Computed values

According to HSE06, C on O's site in BiBO3 (P21/c) (site 4e at 0.43 0.61 0.33) has a transition level ε(+3/+2) measured from the VBM of 1.12 eV, a transition level ε(+3/+2) measured down from the CBM of 3.31 eV, a transition level ε(+2/+1) measured from the VBM of 1.79 eV, a transition level ε(+2/+1) measured down from the CBM of 2.63 eV, a transition level ε(+1/0) measured from the VBM of 1.96 eV and a transition level ε(+1/0) measured down from the CBM of 2.46 eV.

According to r2SCAN with HSE06 band edges, S on P's site in CdGaPS (R3m) has a transition level ε(+1/0) measured from the VBM of 2.11 eV and a transition level ε(+1/0) measured down from the CBM of 0.02 eV.

At the DD-RSH-CAM level, N vacancy in Ca6GaN5 (P63/mcm) (site 4d at 1/3 2/3 0) (remark: further charges may be stable) shows a transition level ε(+3/+2) measured from the VBM of 0.42 eV, a transition level ε(+3/+2) measured down from the CBM of 1.68 eV, a transition level ε(+2/+1) measured from the VBM of 1.47 eV, a transition level ε(+2/+1) measured down from the CBM of 0.63 eV, a transition level ε(+1/0) measured from the VBM of 2.07 eV and a transition level ε(+1/0) measured down from the CBM of 0.03 eV.

According to HSE06, a Sb atom occupying a Ge lattice site in lithium calcium germanate (No. 121) has a transition level ε(+1/-1) measured from the VBM of 4.23 eV and a transition level ε(+1/-1) measured down from the CBM of 1.94 eV.

According to r2SCAN with HSE06 band edges, antisite Ge on the Ca sublattice in calcium metagermanate wollastonite (No. 2) (site 2i at 0.26 0.43 0.71) (remark: further charges may be stable) has a transition level ε(+2/0) measured from the VBM of 2.65 eV and a transition level ε(+2/0) measured down from the CBM of 2.78 eV.

According to r2SCAN+rVV10 with HSE06 band edges, a Sb atom occupying a Te lattice site in β-thallium(I) tellurite (remark: further charges may be stable) has a transition level ε(+1/-1) measured from the VBM of 0.96 eV and a transition level ε(+1/-1) measured down from the CBM of 2.13 eV.

At the r2SCAN with HSE06 band edges level, a Cr atom occupying a Ga lattice site in Ag2InGaS4 (No. 82) (remark: further charges may be stable) shows a transition level ε(+1/0) measured from the VBM of 0.81 eV, a transition level ε(+1/0) measured down from the CBM of 1.02 eV, a transition level ε(0/-1) measured from the VBM of 1.72 eV and a transition level ε(0/-1) measured down from the CBM of 0.11 eV.

At the HSE06 level, a Ni atom occupying a Zn lattice site in Zn3SeS2 (No. 9) (site 4a at 0.02 0.41 0.01) shows a transition level ε(0/-1) measured from the VBM of 2.11 eV and a transition level ε(0/-1) measured down from the CBM of 0.88 eV.

According to HSE06, a Ca atom occupying an Al lattice site in corundum (aluminum(III) oxide) has a transition level ε(+2/+1) measured from the VBM of 0.24 eV, a transition level ε(+2/+1) measured down from the CBM of 7.86 eV, a transition level ε(+1/0) measured from the VBM of 0.64 eV, a transition level ε(+1/0) measured down from the CBM of 7.47 eV, a transition level ε(0/-1) measured from the VBM of 0.99 eV and a transition level ε(0/-1) measured down from the CBM of 7.12 eV.

According to r2SCAN with HSE06 band edges, La vacancy in La3GaO6 (Cmc21) (site 8b at 0.19 0.39 0.04) has a transition level ε(+3/+2) measured from the VBM of 0.24 eV, a transition level ε(+3/+2) measured down from the CBM of 5.24 eV, a transition level ε(+2/+1) measured from the VBM of 0.75 eV, a transition level ε(+2/+1) measured down from the CBM of 4.73 eV, a transition level ε(+1/0) measured from the VBM of 1.06 eV and a transition level ε(+1/0) measured down from the CBM of 4.42 eV.

At the HSE06 level, antisite Ba on the Zr sublattice in cubic barium zirconium oxide shows a transition level ε(0/-2) measured from the VBM of 1.46 eV and a transition level ε(0/-2) measured down from the CBM of 3.23 eV.

According to r2SCAN+rVV10 with HSE06 band edges, antisite Te on the Al sublattice in CaAl2Te4 (No. 125) (site 2d at 0.75 0.25 0.5) has a transition level ε(+1/0) measured from the VBM of 0.99 eV, a transition level ε(+1/0) measured down from the CBM of 0.98 eV, a transition level ε(0/-1) measured from the VBM of 1.39 eV, a transition level ε(0/-1) measured down from the CBM of 0.59 eV, a transition level ε(-1/-3) measured from the VBM of 1.89 eV and a transition level ε(-1/-3) measured down from the CBM of 0.09 eV.

At the HSE06 level, Li on Sr's site in SrZrO3 (Pnma) shows a transition level ε(+2/+1) measured from the VBM of 0.74 eV, a transition level ε(+2/+1) measured down from the CBM of 4.57 eV, a transition level ε(+1/-1) measured from the VBM of 0.83 eV and a transition level ε(+1/-1) measured down from the CBM of 4.49 eV.

According to r2SCAN with HSE06 band edges, a H self-interstitial in LiCl·H2O (No. 63) has a transition level ε(+1/-1) measured from the VBM of 3.71 eV and a transition level ε(+1/-1) measured down from the CBM of 3.23 eV.

According to r2SCAN with HSE06 band edges, a Eu atom occupying a Ca lattice site in Sr2CaO3 (No. 164) has a transition level ε(+2/+1) measured from the VBM of 0.53 eV, a transition level ε(+2/+1) measured down from the CBM of 4.34 eV, a transition level ε(+1/0) measured from the VBM of 3.12 eV and a transition level ε(+1/0) measured down from the CBM of 1.75 eV.

According to r2SCAN with HSE06 band edges, a Cl atom occupying an O lattice site in 2H-copper scandium oxide (No. 194) (remark: further charges may be stable) has a transition level ε(+1/-1) measured from the VBM of 2.64 eV and a transition level ε(+1/-1) measured down from the CBM of 1.02 eV.

According to DD-RSH-CAM, a Br vacancy defect in C6H3N2SBr (No. 2) has a transition level ε(0/-1) measured from the VBM of 4.14 eV and a transition level ε(0/-1) measured down from the CBM of 0.33 eV.

According to HSE06, a P vacancy defect in Sr2ZnSbP (No. 11) (remark: further charges may be stable) has a transition level ε(+1/0) measured from the VBM of 0.96 eV and a transition level ε(+1/0) measured down from the CBM of 0.03 eV.

According to HSE06, a Sc vacancy defect in SrAgScTe3 (No. 62) has a transition level ε(+1/-1) measured from the VBM of 0.15 eV, a transition level ε(+1/-1) measured down from the CBM of 1.00 eV, a transition level ε(-1/-2) measured from the VBM of 0.23 eV, a transition level ε(-1/-2) measured down from the CBM of 0.92 eV, a transition level ε(-2/-3) measured from the VBM of 0.32 eV and a transition level ε(-2/-3) measured down from the CBM of 0.82 eV.

According to HSE06, an O atom occupying a F lattice site paired with a Na atom occupying a Ca lattice site in cubic calcium difluoride (remark: the host may rearrange around Na_Ca–O_F(0)) has a transition level ε(0/-1) measured from the VBM of 2.99 eV and a transition level ε(0/-1) measured down from the CBM of 6.46 eV.

At the r2SCAN+rVV10 with HSE06 band edges level, a Ru atom occupying a W lattice site in 2H-tungsten(IV) selenide shows a transition level ε(+2/+1) measured from the VBM of 0.11 eV, a transition level ε(+2/+1) measured down from the CBM of 1.39 eV, a transition level ε(+1/0) measured from the VBM of 0.57 eV, a transition level ε(+1/0) measured down from the CBM of 0.93 eV, a transition level ε(0/-1) measured from the VBM of 1.32 eV and a transition level ε(0/-1) measured down from the CBM of 0.18 eV.

At the DD-RSH-CAM level, a Se vacancy defect in Zn3GaAlSe6 (No. 146) (site 3a at 0 0 0.29) (remark: further charges may be stable) shows a transition level ε(+2/0) measured from the VBM of 1.70 eV, a transition level ε(+2/0) measured down from the CBM of 1.43 eV, a transition level ε(0/-2) measured from the VBM of 2.63 eV and a transition level ε(0/-2) measured down from the CBM of 0.49 eV.

At the HSE06 level, a Li atom occupying a Cd lattice site in Cd2TeSe (No. 122) shows a transition level ε(0/-1) measured from the VBM of 0.05 eV and a transition level ε(0/-1) measured down from the CBM of 1.42 eV.

According to HSE06, a N atom occupying a Se lattice site in MgCdSe2 (No. 156) (site 1b at 1/3 2/3 0.11) has a transition level ε(+3/+2) measured from the VBM of 0.18 eV, a transition level ε(+3/+2) measured down from the CBM of 2.18 eV, a transition level ε(0/-1) measured from the VBM of 0.48 eV and a transition level ε(0/-1) measured down from the CBM of 1.88 eV.